DFT results

- HfAuIn2 [P4/mmm]: r2SCAN meta-GGA lightness in the CIE L*a*b* color space 80, CIE 1976 a* coordinate 0.00, CIELAB b* 1, C* (CIELAB color) 1